Calculated properties

DFT-HSE06 gives the Ge–vacancy complex (Ge(Al)–v(Al)) in wurtzite aluminium nitride (charge -1, spin 1/2, about Cs symmetry, nucleus: N with 4 Al at 1.88 to 1.93 Å, 2.86 Å from the atom with the most spin, mean of 2 alike) a l = 1 component of the spin population in the atom's PAW sphere of 0.027 electrons.
RPBE at r2SCAN's lattice predicts that S on O's site next to Zr on Si's site in α-quartz SiO2 [P3221] (charge +3, C1 symmetry, local vibrational mode: the only one, mainly a stretch of O-S, in a phonon gap) (remark: its lab check passed, but had no case like this; may lie within the host's longitudinal optical band) has a harmonic wavenumber of 842 cm-1.
r2SCAN+rVV10 gives CO on GaN(0001) with F:top-Ga = 3:4 (adsorbed without dissociation, 0.95/nm²) (remark: not checked against measurements; the slab has an unscreened polarization field) an Ead (negative values indicate attraction to the surface) of -0.99 eV.
rev-vdW-DF2 gives the Ru(CH3NC(CH3)NCH2) fragment adsorbed on the (110) surface of RuAl terminated by both aluminum and ruthenium a minimum Ru-Ru bond length between adsorbate and surface of 2.29 Å, a closest Ru(ads)–Al(surf) contact of 2.49 Å, a closest C(ads)–Ru(surf) contact of 2.17 Å, a closest H(ads)–Ru(surf) contact of 1.80 Å, a closest N(ads)–Al(surf) contact of 2.08 Å and a closest N(ads)–Ru(surf) contact of 2.30 Å.
PW6B95-D3(BJ)//ωB97X-D3(BJ) gives the gas-phase ligand exchange TaCp(CO)4 + AlH3 → TaH(CO)4 + AlH2Cp (remark: not checked against measurements) an enthalpy of the singlet transition state for step 1 of 2 relative to the separated reactants at 298 K of 53.9 kJ/mol.
HSE06 ΔSCF on r2SCAN+rVV10 geometries predicts that an O atom (in HO2; bonded to O, and to Hf of the surface) of reacted O3 (split into HO2 (with H from the slab, on Hf) and H2NO (with NH2 from the slab, with no bond to the surface)) on aminated m-HfO2(001) with 3.8 bridging NH2/nm² and 3.8 bridging OH/nm² (θ = 0.95 nm⁻²) (remark: not checked against measurements; the surface is metastable, as it has a lower form; other products may be lower) has a ΔBE(O 1s) vs. O bonded to O in O3(g) of -4.96 eV.
DFT-r2SCAN predicts that an In atom (bonded to 5 O and 1 H; to 5 O without the defect; 2.29 Å from the defect) at interstitial H (charge -1; as H on metal; nearest metals Zn at 1.6 Å, In at 1.9 Å, In at 2.3 Å, Zn at 3.0 Å and Zn at 3.5 Å) in a-InGaZnO (In:Ga:Zn = 3:1:1) (remark: such values missed their lab check, which had only other elements; a learned potential made the glass; usually not the lowest form at this charge) has a ¹¹⁵In nuclear quadrupole coupling constant (C_Q) of -183 MHz and a η (EFG) of 0.49.
DFT-r2SCAN gives Pb on Cu sites at the Σ9 (221)[1-10] STGB in fcc Cu (0.39 nm² of boundary per Pb atom, tensile test along the boundary normal at T = 0 K, in-plane lattice constants held fixed, 80-site bicrystal, shortest in-plane dimension 5.1 Å, boundary separation 12 Å) (remark: not checked against measurements; the boundary with Pb gave way in part first, so it may depend much on the loading steps) a change in ideal tensile strength relative to the clean grain boundary of -24.4 %.
r2SCAN ΔSCF on r2SCAN+rVV10 geometries gives an O atom (in a molecule with no bond to the surface; bonded to C; accepting 2 H bonds from O) of intact adsorbed acetone on dimerized Si(100) (2×1) fully covered by OH/H pairs, one per dimer, with the OH groups in line along one side of the row (θ = 0.85 nm⁻²) (remark: not checked against measurements; the surface is metastable, as it has a lower form; at best metastable, as a reacted form is lower) an initial-state part of the O 1s shift (relative to O bonded to C in gaseous acetone) of 1.77 eV.
DFT-PBEsol gives F diffusion along the (11-22)[1-100] symmetric tilt grain boundary in hcp Ru (remark: the same calculation in r2SCAN missed its lab check) a segregation energy referenced to the solute's lowest-energy site in bulk Ru (negative values favor segregation) of -0.99 eV.
HSE06-D3(BJ)//r2SCAN+rVV10 predicts that the reaction HfCl3* + F* → Hf vacancy + HfFCl3(g) at a top Hf atom (originally bonded to 6 F) on HfF4(-111) (1.78 nm² cell) (remark: not checked against measurements; a state may be metastable) has a desorption energy of the volatile etch product of 2.51 eV.
HSE06 ΔSCF predicts that a Si atom (bonded to 4 Si at 2.34 to 2.62 Å; 0.6 Å from the defect's centre; 4.2 Å into the Si from the interface) at a Si vacancy (charge 0; 4.6 Å into the Si from the interface) in a stack of HfO2 on (001) silicon (remark: atoms' shifts narrowly missed their lab check; one small model of the interface; atoms move off their sites; the defect has rebonded away from its first site; the frozen core made Si's shifts 12% too large in test molecules) has a XPS binding-energy shift of Si 2p from the same atom's defect-free value of 0.59 eV.
PBEsol on HSE06 geometries predicts that an As atom occupying a Ga lattice site (As(Ga)) in β-gallia [No. 12] (charge +1, spin 1/2, on the Ga site with 4 O at a mean 1.84 Å, about Cs symmetry, nucleus: Ga with 6 O at 1.93 to 2.07 Å, 3.35 Å from the atom with the most spin, mean of 2 alike) (remark: this charge is never the stable one) has a ⁶⁹Ga quadrupole coupling constant of 10.7 MHz and a N↑ − N↓ in the atom's Voronoi cell of 0.005 electrons.
binary-encounter-Bethe (BEB) theory on G0W0 levels//ωB97X-D3(BJ) gives gaseous AsHBr (name: bromohydridoarsenic) (remark: not checked against measurements) an electron energy at which the ionization cross section peaks of 56 eV.
DD-r2SCAN gives Hf on Al's site next to a vacancy of Al in α-Al2O3 [R-3c] (in its lowest form at each charge) (remark: the supercell may bias an open shell's anisotropy; not checked against measurements) a lowest principal elastic dipole moment at charge 0 (positive sign: defect expands the lattice) of 13.6 eV, an intermediate eigenvalue of the elastic dipole tensor in charge state 0 (positive for lattice expansion) of 22.2 eV and an elastic dipole tensor, max. principal value (q = 0, > 0 for expansion) of 29.8 eV.
transition-state theory on RPBE//r2SCAN+rVV10 gives the etch step (*N)3SiF + HCl(g) → (*N)2SiClF + *NH (HCl breaking the Si-N back bond) on amorphous Si3N4 with 4.3 NH2 and 4.3 NH per nm² (at the Si that starts bonded to F at 1.61, N at 1.74, N at 1.74 and N at 1.75 Å, whose 1.74 Å bond breaks, 1.16 nm² cell) (remark: r2SCAN+rVV10 missed its lab check on barriers; a higher saddle may lie on the way; a proton is already shared or passed in the adsorbed state; its edge-sharing tetrahedra may be unusually reactive; one patch of a glass that a learned potential made; one site of one small amorphous model; the saddle covers only a later part of the step; the surface is metastable, as it has a lower form) a log10 of the rate constant in s⁻¹ for passage from the adsorbed state through the TS at 25 °C of -27.0, a log10 of the rate constant in s⁻¹ for passage from the adsorbed state through the TS at 250 °C of -10.0 and a log10 of the rate constant in s⁻¹ for passage from the adsorbed state through the TS at 600 °C of -0.9.
r2SCAN-D4/SMD//B3LYP-D4 predicts that the aqueous cleavage of the Ge-O bond of Ge(GeH3)2(OH)-OGeH3 (a cluster model of germanium's native oxide) by water (direct pathway with no adduct intermediate, in pure water, 3 extra water molecules treated explicitly) (remark: this method missed its lab check; the change with temperature is unreliable) has a common logarithm of the transition-state theory (TST) rate per bond per second in pure water at 80 °C of -0.5 and a common logarithm of the transition-state theory (TST) rate per bond per second in pure water at 160 °C of 0.2.
PBEsol ΔSCF on HSE06 geometries predicts that a Si atom (bonded to 4 C at 1.84 to 1.88 Å; bonded to the added C; 5.8 Å into the 4H-SiC from the interface at the Si face (0001) of 4H-SiC) at interstitial C (charge +1; spin moment 1 μB; 6.8 Å into the 4H-SiC from the interface at the Si face (0001) of 4H-SiC) in a stack of SiO2 on the polar planes of SiC (4H polytype) (remark: atoms' shifts narrowly missed their lab check; one small model of the interface; the mean of any spin-split line; the frozen core made Si's shifts 12% too large in test molecules) has a XPS binding-energy shift of Si 2p from the same atom's defect-free value of 0.43 eV.
dielectric-dependent range-separated hybrid r2SCAN gives an adatom of F on free-standing monolayer WSe2 (2H) under 2% biaxial tension (remark: such values missed their lab check) a trap level Et − Ev (+1/0) of 0.53 eV, a trap depth Ec − Et (+1/0) of 1.76 eV, a defect level ε(+1/0) with respect to the vacuum level of -5.32 eV, a trap level Et − Ev (0/-1) of 1.05 eV, a trap depth Ec − Et (0/-1) of 1.23 eV and a defect level ε(0/-1) with respect to the vacuum level of -4.79 eV.
RPBE ΔSCF on r2SCAN+rVV10 geometries gives a surface Ti atom (bonded to 8 Si, and to 5 C of the adsorbate; 0.4 Å above the adsorbate-free surface's top heavy atom) beside intact adsorbed HfCp(NMe2)3 on pristine (001) facet of C54-type TiSi2 (θ = 0.64 nm⁻²) (remark: its lab check passed, but had no case like this; the thin slab distorts; the surface is metastable, as it has a lower form; partly dissociated, with a bond stretched by over 18%; at best metastable, as a reacted form is lower) a Ti 2p3/2 chemical shift referenced to the substrate's own Ti 2p3/2 line of 0.85 eV.
r2SCAN-D4//ωB97X-D3(BJ) predicts that the gas-phase dissociative ionization e⁻ + CrCp(OH) → CrCp⁺ + OH + 2 e⁻ (remark: not checked against measurements) has an Eth (thermochemical, 0 K) of 10.78 eV.
LDA on r2SCAN+rVV10 geometries gives a free-standing (100) slab of polar orthorhombic (Pca21) HfO2 with 6 cation layers (Ba-doped in the second cation plane, 1 Hf replaced and 1 O removed per 1×2 cell of 51 Å², no adsorbates, polar axis c) (remark: not checked against measurements; includes a lasting rearrangement of the host) a solution energy per Ba from rock-salt (B1) BaO, precipitating monoclinic HfO2 of 0.476 eV per Ba and a ΔE_vac(doped) − ΔE_vac(undoped) with ΔE_vac taken as dopant-side face minus far face of -0.13 eV.
LAK on r2SCAN geometries predicts that a Ga atom (bonded to 5 O; 3.23 Å from the defect) at an O vacancy holding one H (charge +1; as H on metal; the missing O was bonded to 1 In, 1 Ga and 1 Zn; nearest metals Ga at 2.1 Å, Zn at 2.1 Å, In at 2.7 Å, Ga at 2.7 Å and Zn at 3.1 Å) in amorphous In-Ga-Zn oxide (In:Ga:Zn = 1:4:1) (remark: such values missed their lab check; a learned potential made the glass) has a ⁷¹Ga NMR quadrupolar coupling parameter C_Q of 20.5 MHz.
DD-RSH-CAM gives a Ti atom occupying an As lattice site (Ti(As)) in α-arsenic(III) telluride [No. 12] (Wyckoff position 4i, 6-fold coordinated by Te, average bond length 2.87 Å) (remark: spin-orbit coupling matters here, and is left out; less sure for a partly filled d or f shell; a charge may not be stable; this method missed its lab check) a trap level Et − Ev (+1/0) of 0.10 eV and a trap depth Ec − Et (+1/0) of 0.50 eV.